compound; symmetry; functional; calculated Eg^dir − Eg (TASK) [eV]
ZnSiAsP; I212121; TASK; 0.14
CaGaO(BO₃); Ccc2; TASK; 0.08
Sr₃AlAs₃; Cmce; TASK; 0.00
Ag₂HgSnSe₂S₂; C2; TASK; 0.00
CaNb₂O₄; Pbcm; TASK; 0.00
NbBr₂Cl₂; Immm; TASK; 0.01
BaSrMgSb₂; Cmc2₁; TASK; 0.17
CaMg₃GeN₄; Cm; TASK; 0.01